Calculated properties

rigid-ion Morse (force field) gives scandium aluminate (ScAlO3) (No. 221) a ΘD (elastic) of 805.4 K.